Computed values

Au2SiTe4(101) surface (space group I-42m, #121), 15.6 Å thick by DFT-PBEsol → surface energy per unit area 0.26 J m-2
CsK3Sc4Te8 (space group Imm2, #44) by BLYP → m_h* (harmonic average over directions) 0.357 m₀
SrPt6Ga4 (space group P-6m2, #187) by r²SCAN+SOC → electronic density of states near the Fermi level (within about 0.4 eV) 0.351 states/eV per atom
YSc5InN7 (space group Cm, #8), N-site C (site 3 of 7), site fraction 1/28 by DFT-PBEsol (remark: doubtful) → M_tot per cell 0.346 μ_B, highest spin moment of any atom 0.085 μ_B
Sn3Ge2Si7 (space group P3m1, #156), Si-site C (site 7 of 7), site fraction 1/21 by HISS → calculated maximum gap around the Fermi energy 0.919 eV, calculated HOMO-LUMO gap 0.919 eV
PdGaO2(11-20) surface (space group R-3m, #166), 4.4 Å thick by DFT-PBEsol → surface energy per unit area 1.42 J m-2
SrV3O8 (space group C2/m, #12) by DFT-HSE06 (remark: doubtful: it includes the strain energy of another functional's geometry) → formation energy from the elements -2.67 eV atom⁻¹
A-type Y2O3 (space group P-3m1, #164), Y-site Nb, site fraction 1/18 by DD-RSH-CAM (remark: doubtful) → calculated maximum gap around the Fermi energy 3.797 eV [observed: undoped Y2O3 (Ia-3): band gap = 5.6 eV (approximate value)]
RbMgSbBr6 (space group P312, #149) by DFT-PBEsol → formation energy from the elements -1.32 eV atom⁻¹
FePd2Ni5 (space group I4/mmm, #139) by MACE-MPA-0 (machine-learned potential) → elastic tensor component C44 121.0 GPa, isotropic Poisson ratio (VRH) 0.309, longitudinal sound speed in the polycrystalline material 5.712 km/s, polycrystalline transverse sound velocity 3.004 km/s, Θ_D (elastic) 433.4 K
Rh14CuAl (space group P4/mmm, #123), neutral Al antisite on the Rh site (site 4 of 5), supercell size: 32 atoms by DFT-HSE06 → electronic density of states near the Fermi level (within about 0.4 eV) 0.752 states/eV per atom
Ge3SSeTe (space group Cm), (010) surface, 5.9 Å film by DFT (LDA) (remark: doubtful: it includes the strain energy of another functional's geometry) → surface energy per unit area 0.52 J m-2
SrCa2Te3 (space group P-3m1) by DFT (LDA) (remark: doubtful: it includes the strain energy of another functional's geometry) → formation energy from the elements -1.79 eV atom⁻¹
LaY2ScP4 (space group P2/m), Sn substituting for P (next to 1 La, 2 Sc and 3 Y), 1 in 16 by mBEEF (remark: doubtful: it includes the strain energy of another functional's geometry) → substitution energy 2.93 eV
Mg2Pb2SnS5 (space group C2/m, #12), Mg-site Ag, site fraction 1/6 by optB88-vdW → calculated maximum gap around the Fermi energy 0.455 eV, calculated HOMO-LUMO gap 0.000 eV
WO3 (space group P4/nmm), Mg substituting for W, 1 in 8 by DFT-PBEsol (remark: doubtful: two programs disagree under PBEsol) → substitution energy 7.70 eV
CsRbCuAuCl6 (space group I-4m2, #119) by DFT-PBEsol (remark: doubtful: two programs disagree under PBEsol) → reflectance at 589 nm 11.97 %, k (589 nm) 0.785
RhZn8 (space group I4/mmm, #139) by DFT-r2SCAN → formation energy from the elements -0.14 eV atom⁻¹
Ta5Nb3W8 (space group Cmm2) by LDA+SOC → electronic density of states near the Fermi level (within about 0.4 eV) 0.747 states/eV per atom
MgLi2SiSe2S2 (space group C2, #5) by DFT-PBEsol → D_calc 2.807 g/cm^3, mean distance to the closest neighbouring atom 2.280 Å, length of lattice vector a 12.40 Å, b lattice parameter 5.525 Å, c lattice constant 5.510 Å, conventional unit-cell parameter β 115.3 degrees
Mg3Se2Te (space group Cc, #9), Te-site As, site fraction 1/8 by BEEF-vdW (remark: doubtful: it includes the strain energy of another functional's geometry) → substitution energy 1.95 eV
FePd3Cu(001) surface (space group Cmcm, #63), 3.9 Å thick by PBEsol+SOC → surface energy per unit area 1.97 J m-2
Ru2GeSn(110) surface (space group P4/mmm, #123), 6.5 Å thick by DFT-r2SCAN → surface energy per unit area 1.20 J m-2
Ti6C3N2(110) surface (space group C2/m, #12), 13.0 Å thick by DFT-HSE06 → E_vac − E_F 2.81 eV
NbMoS2Se2 (space group Imm2, #44) by DFT-r2SCAN (remark: doubtful: it includes the strain energy of another functional's geometry) → formation energy from the elements -0.97 eV atom⁻¹
CaGe2O5 (space group P-1, #2), Ge-site Ga (site 1 of 3), site fraction 1/8 by DFT (LDA) → M_tot per cell 1 μ_B, highest spin moment of any atom 0.298 μ_B
Au8Ag3Al2 (space group Cmmm), (010) surface, 22.4 Å film by DFT-r2SCAN → electronic density of states near the Fermi level (within about 0.2 eV) 0.294 states/eV per atom
TiCo2P2 (space group I4/mmm, #139) by SevenNet-0 (machine-learned potential) → mean atomic volume 12.2 Å³ per atom
Rh2AsBi (space group P21/c, #14) by PET-OMat-S (machine-learned potential) → bulk modulus 111 GPa
Mg3Ga (space group Pmmn, #59), Ga-site Hg, site fraction 1/8 by DFT (LDA) → electronic density of states near the Fermi level (within about 0.4 eV) 0.364 states/eV per atom
Mg5Zn4 (space group I4/mmm, #139) by DFT-r2SCAN → electronic density of states near the Fermi level (within about 0.4 eV) 0.319 states/eV per atom
Y3Sc2Sb3 (space group P63/mcm, #193), Y-site Lu, site fraction 1/12 by SevenNet-l3i5 (machine-learned potential) → substitution energy 0.23 eV